Computed values

Crystal & System & Method & Remark & Result \\
\hline
silicon (100)-(2×1) surface in which every dimer carries one OH group and one hydrogen atom (OH always on the same side of the row) & reaction MoO2Cl2 → MoOCl2(H)* + O* (in which the surface's Si-Si bond parts, with what it took from the surface in brackets), slab cell with a surface area of 1.18 nm² & HSE06-D3(BJ)//r2SCAN+rVV10 & not checked against measurements; other bonds change too & ΔE$_{r}$ for forming the adsorbed products from the non-interacting reactants -2.48 eV \\
the reaction Mo(N(CH3)2)(NH)* → Mo(HN(CH3)2)N* on Mo/N-terminated β-Mo2N(001) & - & rev-vdW-DF2 & this method puts whole depositions too far uphill; the program warned about an electronic state & energy change of the surface reaction, each species adsorbed on its own 0.71 eV \\